Calculated properties

PBE0 predicts that P replacing Se (P_Se) in Zn₂MgSSe₂ in #119 (substitution level 1/10) has a calculated gap between the highest occupied and lowest unoccupied levels of 1.975 eV, a total magnetic moment per cell of 1 μ_B and a maximum local spin moment of 0.423 μ_B.

DFT-PBEsol gives B substituting for C in Si4CGe3 in Pmm2 (1 in 4) a calculated gap between the highest occupied and lowest unoccupied levels of 0.000 eV.

DFT (LDA) gives a neutral P vacancy (V_P) (site 5 of 5) in Ga₆InP₅As₂ in #160 (42-site supercell) a calculated gap between the highest occupied and lowest unoccupied levels of 0.000 eV.

TM gives a neutral Li interstitial defect (Liᵢ) in ordered HfSe₁.₅Te₀.₅ in #10 (24-site supercell) a calculated gap between the highest occupied and lowest unoccupied levels of 0.000 eV.

B3LYP predicts that P replacing As (P_As) (site 4 of 4) in GaIn₇As₄Sb₄ in #6 (substitution level 1/8) has a calculated gap between the highest occupied and lowest unoccupied levels of 0.138 eV.

DFT-PBEsol gives Sn replacing Sb (Sn_Sb) (site 2 of 2) in ordered GaAs₀.₄Sb₀.₆ in #119 (substitution level 1/9) (remark: doubtful: it relaxed to a cell whose proportions differ from the given one's by over 8%) a calculated gap between the highest occupied and lowest unoccupied levels of 0.000 eV.

DFT-PBEsol gives a neutral H interstitial defect (Hᵢ) in LaSrNaBr₆ in #143 (27-site supercell) a calculated gap between the highest occupied and lowest unoccupied levels of 1.048 eV.

evGW0@r2SCAN predicts that B substituting for Si (site 1 of 2) in two-layer pseudowollastonite (CaSiO3) in C2/c (1 in 6) has a calculated gap between the highest occupied and lowest unoccupied levels of 4.298 eV.

DFT-PBEsol gives Ga₃BNP₃ in #38 a calculated gap between the highest occupied and lowest unoccupied levels of 0.000 eV.

DFT-PBEsol gives Hg replacing Cd (Hg_Cd) in CdNaAs in #216 (dopant: Hg, 25%) a calculated gap between the highest occupied and lowest unoccupied levels of 0.000 eV.

DFT-r2SCAN gives Cd replacing Cu (Cd_Cu) in SnAlCuSe₄ in #74 (substitution level 1/4) a calculated gap between the highest occupied and lowest unoccupied levels of 0.000 eV.

LC-ωPBE predicts that Te replacing P (Te_P) in chalcopyrite-type CuPN₂ (substitution level 1/8) has a calculated gap between the highest occupied and lowest unoccupied levels of 6.033 eV, a total magnetic moment per cell of 1 μ_B and a maximum local spin moment of 0.173 μ_B.